First-principles data

Within DFT-r2SCAN, NiPtSb$_{4}$ in P2/m is found to have an average Ni Bader charge of -0.27 e, an average Pt Bader charge of -0.91 e and an average Sb Bader charge of 0.30 e.